DFT results

Crystal  Symmetry  System  Method  Remark  Result
NiSeSi  -  thin film exposing the (100) face, about 8 Å thick, with S for the outermost Se  DFT (PBEsol)  -  average nearest-neighbor distance 2.213 angstrom; distance between the outermost atomic planes 6.670 angstrom; nearest-neighbour separation between a substitutional atom and the host film 2.233 angstrom
Si3Y  I4/mmm  scandium substitutional on yttrium (17-fold site), 1 in 8  v2-sregTM  -  N(E) within ~0.4 eV of E_F 0.368 states/eV per atom
Cu2GaAsSe4  I-42m  (100) surface, 11.4 Å film  DFT (PBEsol)  -  E_surf 0.59 J m-2
Ni2Ti3Zr2  C2/m  (010) face, 9.7 Å film  hybrid DFT (HSE06)  -  work function Φ 3.74 eV
TiCoAl  Cmcm  (001) surface, 6.0 Å film  DFT (r2SCAN)  -  N(E) within ~0.2 eV of E_F 0.774 states/eV per atom
Cu6NbTe8W  P-4m2  neutral copper-on-tellurium antisite (next to 3 Cu and 1 W), 32-atom cell  DFT (r2SCAN)  -  N(E) within ~0.4 eV of E_F 0.234 states/eV per atom
Au2GaScZn2  P-3m1  (11-20) face, 8.9 Å film  DFT (PBEsol)  -  E_surf 1.09 J m-2
BiLaO9Sc3Y  Cm  -  DFT (LDA)  doubtful  m_h* (harmonic average over directions) 2.704 mₑ
Ca2MgNi2  Immm  (100) surface, 12.4 Å film  WC  -  N(E) within ~0.2 eV of E_F 0.490 states/eV per atom
Fe4Ir  -  (110) film, about 9 Å thick ({310} on the underlying cubic axes), with Ru for the outermost Fe  hybrid DFT (HSE06)  -  magnetic moment 2.34 μB/atom
AlCa2Ga3Zn4  C222  indium substitutional on gallium (5-fold site), 1 in 9  DFT (r2SCAN)  -  substitutional energy 0.40 eV
Ag2AuVS4  I-42m  (100) surface, 5.5 Å film  HSEsol+SOC  doubtful: this k-mesh is coarse for a metal  ionization energy 6.26 eV